Task: estimate the r2SCAN result for Sr2MnN3 [Cmce].
Answer: rms displacement of N along the a axis at 298 K 0.096 angstrom, RMS atomic displacement (N, b axis, 298 K) 0.097 angstrom and u_rms of N along c at 298 K 0.084 angstrom

Q: What does r2SCAN give for FeSeS [Pmn21]?
A: The rms displacement of S along the a axis at 298 K is 0.061 angstrom, the RMS atomic displacement (S, b axis, 298 K) is 0.057 angstrom and the u_rms of S along c at 298 K is 0.060 angstrom.

Task: estimate the r2SCAN+rVV10 result for Rb6MgS4 (rubidium magnesium sulfide) [#186].
Answer: u_rms of Rb along c at 298 K 0.164 angstrom, √⟨u_⊥c²⟩ of Rb at 298 K 0.152 angstrom, u_rms of Mg along c at 298 K 0.126 angstrom, √⟨u_⊥c²⟩ of Mg at 298 K 0.116 angstrom, u_rms of S along c at 298 K 0.139 angstrom and √⟨u_⊥c²⟩ of S at 298 K 0.131 angstrom

Q: What does r2SCAN+U give for CrGeWO6 [#102]?
A: The u_rms of Cr along c at 298 K is 0.049 angstrom, the √⟨u_⊥c²⟩ of Cr at 298 K is 0.052 angstrom, the u_rms of Ge along c at 298 K is 0.049 angstrom, the √⟨u_⊥c²⟩ of Ge at 298 K is 0.054 angstrom, the u_rms of W along c at 298 K is 0.045 angstrom and the √⟨u_⊥c²⟩ of W at 298 K is 0.049 angstrom.

Task: estimate the r2SCAN+U result for MgNi2O3 (magnesium nickel oxide) [#71].
Answer: rms displacement of Mg along the a axis at 298 K 0.063 angstrom, RMS atomic displacement (Mg, b axis, 298 K) 0.066 angstrom, u_rms of Mg along c at 298 K 0.065 angstrom, rms displacement of Ni along the a axis at 298 K 0.059 angstrom, RMS atomic displacement (Ni, b axis, 298 K) 0.058 angstrom and u_rms of Ni along c at 298 K 0.059 angstrom

Task: estimate the r2SCAN+rVV10 result for Rb2KH3 [Immm].
Answer: rms displacement of Rb along the a axis at 298 K 0.168 angstrom, RMS atomic displacement (Rb, b axis, 298 K) 0.164 angstrom, u_rms of Rb along c at 298 K 0.167 angstrom, rms displacement of K along the a axis at 298 K 0.164 angstrom, RMS atomic displacement (K, b axis, 298 K) 0.175 angstrom and u_rms of K along c at 298 K 0.164 angstrom

Task: estimate the r2SCAN+U result for Ba4Mn3ZrO12 (barium manganese zirconium oxide) [#166].
Answer: u_rms of O along c at 298 K 0.080 angstrom and √⟨u_⊥c²⟩ of O at 298 K 0.081 angstrom

Task: estimate the r2SCAN result for the Ta-Ru compound TaRu3 [#139].
Answer: u_rms of Ta along c at 298 K 0.064 angstrom, √⟨u_⊥c²⟩ of Ta at 298 K 0.063 angstrom, u_rms of Ru along c at 298 K 0.059 angstrom and √⟨u_⊥c²⟩ of Ru at 298 K 0.061 angstrom

Q: What does r2SCAN+U give for LiMnF4·H2O [Pnma]?
A: The rms displacement of O along the a axis at 298 K is 0.139 angstrom, the RMS atomic displacement (O, b axis, 298 K) is 0.123 angstrom, the u_rms of O along c at 298 K is 0.122 angstrom, the rms displacement of H along the a axis at 298 K is 0.211 angstrom, the RMS atomic displacement (H, b axis, 298 K) is 0.197 angstrom and the u_rms of H along c at 298 K is 0.204 angstrom.

Q: What does r2SCAN give for AgAu2O4 [I41/a]?
A: The u_rms of Ag along c at 298 K is 0.120 angstrom, the √⟨u_⊥c²⟩ of Ag at 298 K is 0.074 angstrom, the u_rms of Au along c at 298 K is 0.062 angstrom, the √⟨u_⊥c²⟩ of Au at 298 K is 0.066 angstrom, the u_rms of O along c at 298 K is 0.080 angstrom and the √⟨u_⊥c²⟩ of O at 298 K is 0.086 angstrom.

Task: estimate the r2SCAN result for NiPt3Si4 (nickel platinum silicide) [#11].
Answer: rms displacement of Ni along the a axis at 298 K 0.074 angstrom, RMS atomic displacement (Ni, b axis, 298 K) 0.088 angstrom, u_rms of Ni along c at 298 K 0.071 angstrom, rms displacement of Pt along the a axis at 298 K 0.064 angstrom, RMS atomic displacement (Pt, b axis, 298 K) 0.077 angstrom and u_rms of Pt along c at 298 K 0.063 angstrom

Task: estimate the r2SCAN result for KAl(CO3)2 [R-3].
Answer: u_rms of K along c at 298 K 0.104 angstrom, √⟨u_⊥c²⟩ of K at 298 K 0.120 angstrom, u_rms of Al along c at 298 K 0.098 angstrom, √⟨u_⊥c²⟩ of Al at 298 K 0.066 angstrom, u_rms of C along c at 298 K 0.093 angstrom and √⟨u_⊥c²⟩ of C at 298 K 0.070 angstrom

Q: What does r2SCAN give for Ru7IrO16 [Immm]?
A: The rms displacement of Ru along the a axis at 298 K is 0.049 angstrom, the RMS atomic displacement (Ru, b axis, 298 K) is 0.050 angstrom, the u_rms of Ru along c at 298 K is 0.045 angstrom, the rms displacement of Ir along the a axis at 298 K is 0.047 angstrom, the RMS atomic displacement (Ir, b axis, 298 K) is 0.046 angstrom and the u_rms of Ir along c at 298 K is 0.042 angstrom.

Q: What does r2SCAN give for Mg2ZnBN3 [#194]?
A: The u_rms of Mg along c at 298 K is 0.074 angstrom, the √⟨u_⊥c²⟩ of Mg at 298 K is 0.084 angstrom, the u_rms of Zn along c at 298 K is 0.089 angstrom, the √⟨u_⊥c²⟩ of Zn at 298 K is 0.079 angstrom, the u_rms of B along c at 298 K is 0.079 angstrom and the √⟨u_⊥c²⟩ of B at 298 K is 0.083 angstrom.

Task: estimate the r2SCAN+rVV10 result for CuInSiSe4 [I-4].
Answer: u_rms of Cu along c at 298 K 0.130 angstrom, √⟨u_⊥c²⟩ of Cu at 298 K 0.136 angstrom, u_rms of In along c at 298 K 0.118 angstrom, √⟨u_⊥c²⟩ of In at 298 K 0.108 angstrom, u_rms of Si along c at 298 K 0.096 angstrom and √⟨u_⊥c²⟩ of Si at 298 K 0.105 angstrom

Q: What does r2SCAN give for Zn2InTaN4 (zinc indium tantalum nitride) [#31]?
A: The rms displacement of Zn along the a axis at 298 K is 0.080 angstrom, the RMS atomic displacement (Zn, b axis, 298 K) is 0.076 angstrom, the u_rms of Zn along c at 298 K is 0.080 angstrom, the rms displacement of In along the a axis at 298 K is 0.068 angstrom, the RMS atomic displacement (In, b axis, 298 K) is 0.075 angstrom and the u_rms of In along c at 298 K is 0.076 angstrom.